| Crystal | Space group | Method | Mean atomic volume [A^3/atom] |
|---|---|---|---|
| calcium platinum gallium silicide (Ca$_3$PtGa$_3$Si$_2$) | P-62m | DFT (r2SCAN) | 19.7 |